Computed values

We ran r2SCAN+rVV10 with HSE06 band edges on GeSe(001) [Pnma] covered by YAlO3(001) [Pnma] and found that its valence band step from GeSe to YAlO3 is -2.79 eV and its conduction band step from GeSe to YAlO3 is 3.24 eV. When PtO2(100) [Pnnm] grown on GeSe(100) [Pnma] is calculated with r2SCAN+rVV10, the work of interfacial separation is 1.95 J/m2, the shortest interatomic distance across the interface is 1.85 Å and the interface dipole (ID) is 1.92 eV. When the interface of Mg0.5625Hg0.4375Se with AlSb0.75As0.25, pseudomorphic on Mg0.5625Hg0.4375Se(110) is calculated with HSE06 with spin–orbit coupling (remark: this method failed a lab check: barrier for electrons), the conduction band step from Mg0.5625Hg0.4375Se to AlSb0.75As0.25 is 1.075 eV. When a Ta3Lu gate electrode on ZrO2 is calculated with r2SCAN with HSE06 band edges (remark: a learned potential made the glass; doubtful), the hole barrier height is 4.226 eV.